crystal & system & theory & ZPVE [eV] \\
\hline
gaseous BOBr⁻ & doublet, anion of: bromooxoboron & ωB97X-D3(BJ) & 0.146 \\